formula  symmetry  system  method  remark  result
HfNb2Sb  Cmcm  (0 0 1) surface plane, 5.3 Å film  HISS  -  density of electronic states g(E) within roughly 0.2 eV on either side of the Fermi level 0.671 states/eV per atom
Ti2Sn  I4/mmm  (0 0 1) surface plane, 13.5 Å film  DFT (LDA)  -  density of electronic states g(E) within roughly 0.2 eV on either side of the Fermi level 1.863 states/eV per atom
IrRh2NiAl4  R-3m  (10-10) surface plane, 4.8 Å film  DFT-HSE06  -  density of electronic states g(E) within roughly 0.2 eV on either side of the Fermi level 0.342 states/eV per atom
Sc5Zn4Al  P4/mmm  (101) surface, 13.0 Å film  DFT-PBEsol  -  density of electronic states g(E) within roughly 0.2 eV on either side of the Fermi level 0.981 states/eV per atom
LaIn  -  (110)-oriented slab, about 14 Å thick, with Ag for the outermost In  DFT (LDA)  -  density of electronic states g(E) within roughly 0.2 eV on either side of the Fermi level 0.783 states/eV per atom
YNbSn  P4/nmm  (1 0 0) surface plane, 10.4 Å film  MS1  doubtful  density of electronic states g(E) within roughly 0.2 eV on either side of the Fermi level 0.825 states/eV per atom
La2Sb  Pnma  (0 0 1) surface plane, 15.7 Å film  DFT-HSE06  -  density of electronic states g(E) within roughly 0.2 eV on either side of the Fermi level 0.889 states/eV per atom
ZrCoSi  P4/nmm  (100) surface, 9.3 Å film  v2-sregTM  -  density of electronic states g(E) within roughly 0.2 eV on either side of the Fermi level 0.716 states/eV per atom
Mg5Zn  P4/mmm  -  DFT-HSE06  -  density of electronic states g(E) within roughly 0.2 eV on either side of the Fermi level 0.393 states/eV per atom
L1₂-ordered Pt3Ag  -  (3 1 1) surface plane, 5.9 Å film  DFT-PBEsol  -  density of electronic states g(E) within roughly 0.2 eV on either side of the Fermi level 1.185 states/eV per atom
PdNi2Al3  P4/mmm  (1 1 0) surface plane, 8.2 Å film  DFT (LDA)  doubtful  density of electronic states g(E) within roughly 0.2 eV on either side of the Fermi level 0.445 states/eV per atom
Sc4PdIn3  P4/mmm  -  HSEsol  -  density of electronic states g(E) within roughly 0.2 eV on either side of the Fermi level 0.484 states/eV per atom
HfNb2IrO8  Cmmm  (1 0 0) surface plane, 10.2 Å film  HSEsol  -  density of electronic states g(E) within roughly 0.2 eV on either side of the Fermi level 0.307 states/eV per atom
BaCa2Mg  -  (110)-oriented slab, about 12 Å thick (on the ordered crystal's own axes), with Li for the outermost Ca  DFT-PBEsol  doubtful  density of electronic states g(E) within roughly 0.2 eV on either side of the Fermi level 0.915 states/eV per atom
BaAu2GaSi  P4/nmm  -  r2SCAN-L  -  density of electronic states g(E) within roughly 0.2 eV on either side of the Fermi level 0.452 states/eV per atom
NiCu5  Amm2  (0 1 0) surface plane, 7.5 Å film  vdW-DF2  -  density of electronic states g(E) within roughly 0.2 eV on either side of the Fermi level 0.453 states/eV per atom
Mn3Ga  P63/mmc  (10-10) surface plane, 4.4 Å film  DFT-PBEsol  not the ground state; doubtful  density of electronic states g(E) within roughly 0.2 eV on either side of the Fermi level 0.811 states/eV per atom; spin polarization near the Fermi level -46.28 %; maximum spin magnetic moment on a single atom 2.186 μ_B
Hf2CoNi6  C2/m  -  r2SCAN+rVV10  -  density of electronic states g(E) within roughly 0.2 eV on either side of the Fermi level 0.805 states/eV per atom; spin polarization near the Fermi level -28.72 %; maximum spin magnetic moment on a single atom 1.454 μ_B
Ni2CuAl4  Amm2  (0 1 0) surface plane, 4.1 Å film  r2SCAN+rVV10  -  density of electronic states g(E) within roughly 0.2 eV on either side of the Fermi level 0.598 states/eV per atom
MnFe2Ni3  C2/m  (1 0 0) surface plane, 3.7 Å film  SOGGA  -  density of electronic states g(E) within roughly 0.2 eV on either side of the Fermi level 1.242 states/eV per atom; spin polarization near the Fermi level -64.83 %; maximum spin magnetic moment on a single atom 3.139 μ_B
LaAu2Ag2  I4/mmm  (1 0 0) surface plane, 8.0 Å film  WC  doubtful  density of electronic states g(E) within roughly 0.2 eV on either side of the Fermi level 0.442 states/eV per atom
Mg8Bi  I4/mmm  -  r2SCAN+D3(BJ)  -  density of electronic states g(E) within roughly 0.2 eV on either side of the Fermi level 0.376 states/eV per atom
MnAu8Cu2  C2/m  (0 0 1) surface plane, 12.1 Å film  DFT-PBEsol  -  density of electronic states g(E) within roughly 0.2 eV on either side of the Fermi level 0.346 states/eV per atom; spin polarization near the Fermi level -7.19 %
CrRh2  -  (001)-oriented slab, about 11 Å thick, with Mo for the outermost Cr  DFT-r2SCAN  -  density of electronic states g(E) within roughly 0.2 eV on either side of the Fermi level 0.900 states/eV per atom